Computed values

α-gallium nitride, B_Ga–V_Ga center, charge 0, spin 3/2, about C1 symmetry, nucleus: N with 3 Ga at 1.92 to 1.93 Å, 3.61 Å from the atom with the most spin
functional: DD-PBE0 on HSE06 geometries
isotropic hyperfine parameter A_iso of ¹⁴N: 11.0 MHz
dipolar hyperfine coupling T of ¹⁴N (A∥ = A_iso + 2T): 11.8 MHz
¹⁴N NQCC: 3.63 MHz
Voronoi spin population of the atom: 0.772 electrons

the gas-phase dissociative ionization e⁻ + RuO2H → Ru(O)H + O⁺ + 2 e⁻
functional: ωB97M-V//ωB97X-D3(BJ)
remark: not checked against measurements
thermochemical reaction threshold ΔE(0 K): 18.66 eV

silicon-I, point defect Znᵢ, charge state +1, 1 unpaired electron
functional: PBEsol
nearest-neighbor Zn–Si distance (4 Si atoms): 2.46 Å
Zn–Si bond-stretching stiffness for each of the 4 Si atoms closest to Zn: 3.9 eV/Å²
d(Zn–Si) for the 5th–10th nearest Si atoms: 2.75 Å
bond-stretching force constant k between Zn and its 5th through 10th closest Si atoms: 1.4 eV/Å²

(2×2)-O/Ru(0001) (0.25 ML, hcp hollow), N atom (in N2; bonded to N, and to Ru of the surface) of reacted N2O (split into N2 (on Ru) and O (on Ru)), adsorbate coverage of 0.99 per nm²
functional: RPBE ΔSCF on r²SCAN+rVV10 geometries
remark: not checked against measurements; other products may be lower
core-level N 1s binding-energy shift (relative to N bonded to N and O in gaseous N2O, after adding the adsorbate-free surface's work function): -7.06 eV

a 4-atom Ir cluster on monolayer 1T-PtSe2, lowest form found, unreacted with the surface
functional: r²SCAN+rVV10
remark: this method missed its lab check; a much lower form may have been missed; rests on an intact structure that is metastable against reacting with the surface
−E_form per atom of the adsorbed cluster, relative to isolated adatoms (positive = stable): 1.68 eV
ΔE for detaching one adatom to infinite separation on the surface: 2.81 eV
E_form per atom (vs. bulk metal): 3.01 eV
Eb/n relative to isolated gas-phase atoms (positive = bound): 4.56 eV
energy to split into supported clusters of 2 and 2 atoms: 3.71 eV

gas-phase reaction HfCpCl3 + Si(OH)(NH2)3 → Hf(OSi(NH2)3)Cl3 + CpH, second reactant: a molecular model of a silanol on nitride; surface modeled: silicon nitride
functional: PW6B95-D3(BJ)//ωB97X-D3(BJ)
remark: not checked against measurements; another of the model's groups binds in the highest saddle, which may lie too low
activation enthalpy at 298 K relative to the separated reactants on the singlet surface: 17.8 kJ/mol

zinc-blende GeSi, point defect Arᵢ
functional: r2SCAN
Bader charge on Ar for defect charge state q = 0: -0.22 e

vapor-phase conversion of WOCl₄ and CH₃ into WOCl₃ and CH₃Cl by an abstraction mechanism
functional: ωB97M-V//ωB97X-D3(BJ)
remark: this method missed its lab check on transition metals' reaction enthalpies; strong spin-orbit coupling is left out
enthalpy of reaction at 298 K: -84.8 kJ/mol
free enthalpy of reaction ΔrG at 100 °C and 1 bar: -97.7 kJ/mol
free enthalpy of reaction ΔrG at 200 °C and 1 bar: -100.3 kJ/mol
free enthalpy of reaction ΔrG at 300 °C and 1 bar: -102.6 kJ/mol
free enthalpy of reaction ΔrG at 400 °C and 1 bar: -104.6 kJ/mol